{"formula": "α-cristobalite SiO2(101) with 4.9 single silanols per nm²", "case": "band of the bend of OH bonded to La and Si (the 2nd highest in wavenumber of 3 such; one mode per cell) at the reacting site before the step La-O-H* + Hf(NMe2)4 → La-O-Hf(NMe2)3* + HNMe2 (earlier: LaCp3 binds at O-H and loses Cp as CpH, then H2O replaces the grafted group's Cp with OH, releasing CpH (twice)), 1.6 nm² cell", "xc": "rev-vdW-DF2", "remark": "not checked against measurements; other bonds also changed, which the equation doesn't show", "IR intensity per cell with the field normal to the surface [km/mol]": 30}